{"formula": "clean monoclinic HfO2(-111) surface", "case": "surface Hf atom (bonded to 6 O, and to O of the adsorbate; 0.8 Å below the adsorbate-free surface's top heavy atom; one of 2 alike) beside reacted H2O2 (split into HO2 (on Hf) and H (on O)), surface coverage 0.76 nm⁻²", "xc": "r²SCAN ΔSCF on r²SCAN+rVV10 geometries", "remark": "its lab check passed, but had no case like this; other products may be lower; less sure for a transition metal in a compound", "ΔBE(Hf 4f7/2) vs. the substrate peak [eV]": -0.06, "Hf 4f7/2 core-level shift excluding final-state screening, relative to the same line of the substrate [eV]": -0.22, "Hf 4f7/2 final-state shift vs. the substrate line [eV]": 0.16}